crystal, space group, case, theory, remark, result
"Si0.5Ge0.5(100) in which every dimer has its Si capped by OH and its Ge by H, on alternate sides of the row", -, "etch step (*GeH)(*Si)2Si(OH) + HF(g) → (*Si)2SiF(OH) + *GeH2 (HF breaking the Si-Ge dimer bond), initial Si coordination: O at 1.66, Si at 2.35, Si at 2.37, Ge at 2.47 Å, lateral cell area 1.22 nm²", r2SCAN+rVV10, one random arrangement of the alloy, Si-F distance at the transition state (a bond that the reaction forms) 2.22 Å; Ge-H distance at the transition state (a bond that the reaction forms) 2.06 Å; F-H distance at the transition state (a bond that the reaction breaks) 1.00 Å; Si-Ge distance at the transition state (a bond that the reaction breaks) 3.20 Å; lower bound on the transition state's imaginary frequency 227 cm-1
C-type yttria, -, "pair made of H in an interstitial position and Y-site Ge, charge 0, C1 symmetry, local vibrational mode: the 3rd highest of 3, a bend or wag of H across its bond to O", DFT (r2SCAN), -, share of the mode's kinetic energy (on the defect's H) 0.90; share of the mode's kinetic energy (on an O 1.00 Å from the defect's H) 0.06; angle of the motion from a ⟨110⟩ direction (for the defect's H) 14 degrees
"second transition state in the aqueous cleavage of the Sn-O bond of Sn(OH)3-OGa(OH)2(H2O) (a cluster model of an oxide of In, Ga, Zn or Sn, such as IGZO or ITO) by HF with H3O⁺", -, "3 further explicit waters, etchant at 1 mol/L, its parts already together, a path on which the metal first binds the new group; at this point: 2 H transfers", B3LYP-D4/C-PCM, -, magnitude of the imaginary frequency 518 cm-1
amorphous In-Zn oxide (In:Zn = 1:5), -, "O atom (neighbours Zn at 1.89 Å (which has 3 O), Zn at 1.94 Å (4 O), Zn at 1.98 Å (4 O), Zn at 2.00 Å (4 O); 3.04 Å from the defect) at an O vacancy (charge +2; the missing O was bonded to 1 In and 3 Zn; nearest metals Zn at 2.4 Å, Zn at 2.5 Å, Zn at 2.7 Å, Zn at 3.1 Å and In at 3.1 Å)", HSE06 on r2SCAN geometries, such values missed their lab check; a learned potential made the glass; includes a lasting rearrangement of the glass, quadrupole coupling C_Q of ¹⁷O 3.12 MHz; field-gradient asymmetry η 0.71
wurtzite AlN, P63mc, "Be on Al's site next to Ti on Al's site, charge -1, spin 1/2, about Cs symmetry, nucleus: Be with 4 N at 1.81 to 1.88 Å, part of the defect, 2.86 Å from the atom with the most spin", DD-PBE0 on HSE06 geometries, -, isotropic ⁹Be hyperfine coupling a 0.28 MHz; axial ⁹Be hyperfine coupling b (A∥ = a + 2b) -0.43 MHz; quadrupole coupling eQVzz/h of ⁹Be -0.27 MHz; net spin on the atom (in its Voronoi cell) 0.002 electrons
amorphous Al2O3 with 7.2 F per nm², -, "ligand transfer F* + B(CH3)3 → CH3* + BF(CH3)2, which hands CH3 to a top Al atom (originally bonded to 2 O and 2 F), 1.11 nm² cell", ωB97M-V//r2SCAN+rVV10, "r2SCAN+rVV10 missed its lab check on barriers; one patch of a glass that a learned potential made; the surface is metastable, as it has a lower form", activation barrier (from the adsorbed state) 0.68 eV; transition-state energy (relative to the separated reactants) 0.18 eV; reverse barrier (from the adsorbed products) 0.21 eV
CO⁺ + MnI(CO)2 + 2e⁻ fragmentation channel of gas-phase MnI(CO)3 under electron impact, -, -, CCSD(T)//ωB97X-D3(BJ), not checked against measurements; some of this molecule's thresholds have a large triples correction; a ground state's spin is unsure, thermochemical threshold energy at 0 K 15.21 eV
"mono-Cl-terminated Si(111), one Cl per top-layer Si", -, "etch step (*Si)2SiCl2 + H(g) → (*Si)SiHCl2 + *Si• (H• breaking the Si-Si back bond; once the site has reacted with 1 Cl2), in-plane supercell area: 1.15 nm2", r2SCAN+rVV10, an adsorbed atom starts beneath the surface; includes the strain of a crowded layer; its electronic state is in doubt; the path was followed in a higher electronic state, length of the new Si-H bond in the product 1.47 Å